According to r²SCAN+rVV10, the reaction O-H* + MoO2Cl2 → O-MoO2Cl* + HCl at a full inhibitor layer of tris(dimethylamino)(methyl)silane (bound by SiMe(NMe2)3 + H* → SiC5H15N2* + C2H7N; 1.4 per nm²) on amorphous SiO2 with 4.1 OH per nm² (1.45 nm² cell) (remark: one patch of a glass that a learned potential made; the slab has a lower form) has a length of the reacting H–Cl bond in the transition-state structure of 1.79 angstrom, a length of the reacting Mo–O bond in the transition-state structure of 2.13 angstrom, a reacting O-H distance at the transition state, shortest of 3 of 1.04 angstrom, a reacting O-H distance at the transition state, longest of 3 of 1.43 angstrom and a length of the reacting Mo–Cl bond in the transition-state structure of 2.54 angstrom.